First-principles data

HF<sub>2</sub>⁻-mediated Hf–O bond cleavage in the HfF<sub>3</sub>-OSi(OH)<sub>3</sub> cluster model of hafnium silicate in aqueous solution, 1 M etchant, 3 more waters treated explicitly, bond from the metal to the incoming group forms first
functional: ωB97M-V/SMD//B3LYP-D4
remark: this method missed its lab check; includes the metal's uptake of water; the metal may hold too few waters; forms with a further bridge, which can be much lower, were left out
SCF energy of TS2 relative to the separated reactants, Hf-F bond making with H transfer: -160.6 kJ/mol
electronic energy of the second intermediate (bond intact, new non-water ligand on the metal) relative to separated reactants: -209.8 kJ/mol
E<sub>elec</sub>(TS3, H transfer) − ΣE_elec(isolated reactants): -208.5 kJ/mol

oxidative attack of aqueous H<sub>2</sub>SO<sub>5</sub> on the Si–C bond of the Si(OSiH<sub>3</sub>)(OH)<sub>2</sub>-CH<sub>3</sub> cluster used to model a low-κ organosilicate, nonconcerted oxidation, 3 additional explicit H₂O, 1 M preformed etchant complex
functional: ωB97M-V/SMD//B3LYP-D4
remark: this method missed its lab check; probably too high, as this functional overestimates saddles with a long O-O bond
electronic energy of the second transition state relative to the separated reactants (C-O forms, Si-C breaks, O-O breaks and 2 H transfers): 106.4 kJ/mol